According to r²SCAN+rVV10+SOC, a substitutional tellurium impurity at the selenium site (Te_Se) (site 1 of 3) in rhombohedral La8As3Se5 [R-3m] (1 in every 10 substituted) (remark: doubtful: it includes the strain energy of another functional's geometry) has a substitutional energy of 1.07 eV.
According to revTPSS, a substitutional antimony impurity at the arsenic site (Sb_As) (next to 1 As and 3 Re) in cubic Re3As7 [Im-3m] (1 in every 28 substituted) (remark: doubtful: it includes the strain energy of another functional's geometry) has a substitutional energy of 0.42 eV.
At the optB88-vdW level, a substitutional yttrium impurity at the tin site (Y_Sn) in stannite-type Cu2ZnSnS4 (1 in every 4 substituted) (remark: doubtful: it includes the strain energy of another functional's geometry) shows a substitutional energy of -3.39 eV.
At the PET-MAD-S 1.6 (machine-learned potential) level, Na substituting for Ti in Ti2Rh [I4/mmm] (1 in 18) shows a substitutional energy of 2.75 eV.
According to r²SCAN+rVV10, a substitutional antimony impurity at the selenium site (Sb_Se) (site 2 of 8) in trigonal Hf2ZrSnSe8 [P3m1] (1 in every 24 substituted) (remark: doubtful) has a substitutional energy of 2.71 eV.
According to DFT (r2SCAN), a substitutional nickel impurity at the gold site (Ni_Au) in tetragonal TaRuAu [I4mm] (1 in every 9 substituted) has a substitutional energy of 0.37 eV.
At the DFT-PBEsol level, a substitutional lead impurity at the gallium site (Pb_Ga) (next to 3 N) in monoclinic Ga4N3As [Cm] (1 in every 16 substituted) shows a substitutional energy of 3.21 eV.
At the rev-vdW-DF2 level, Sc substituting for Nb (site 2 of 2) in NbSe2 [P63/mmc] (1 in 12) (remark: doubtful: it includes the strain energy of another functional's geometry) shows a substitutional energy of -0.71 eV.
At the DFT (r2SCAN) level, a substitutional magnesium impurity at the calcium site (Mg_Ca) in monoclinic SrCa2Pt9 [C2/m] (1 in every 6 substituted) shows a substitutional energy of 1.37 eV.
At the hybrid DFT (HSE06) level, a substitutional gallium impurity at the boron site (Ga_B) (next to 3 P and 1 Sb) in orthorhombic B3P2Sb [Imm2] (1 in every 27 substituted) shows a substitutional energy of 1.18 eV.
According to PET-OMat-S+D3(BJ) (machine-learned potential), a substitutional tin impurity at the indium site (Sn_In) in tetragonal InAl4P5 [I-4m2] (1 in every 5 substituted) has a substitutional energy of 0.41 eV.
At the DFT-PBEsol level, As substituting for Si (site 1 of 5) in Ge8Si5C3 [Cm] (1 in 15) shows a substitutional energy of 0.45 eV.